BeZnTe2 in P-4m2, #115
functional: DFT-PBEsol
remark: without LO-TO splitting
top zone-centre optical mode: 477 cm⁻¹

Ca4AsP11 in P1, #1, +2% biaxial strain parallel to (100), zero out-of-plane strain
functional: DFT-r2SCAN
remark: without LO-TO splitting
top zone-centre optical mode: 460 cm⁻¹

AuVS2 in R-3m
functional: DFT-PBEsol
remark: without LO-TO splitting
top zone-centre optical mode: 484 cm⁻¹

Hf2Pb in I4/mcm, #140
functional: DFT-HSE06
remark: without LO-TO splitting
top zone-centre optical mode: 207 cm⁻¹